Simulation summary

Crystal; Space group; Functional; Largest spin moment within a sphere [μB]
Na3LiZnRuO6; C2; DFT (r2SCAN); 1.16
B1 Na2 O5 U1; Cmcm; r2SCAN+U; 0.78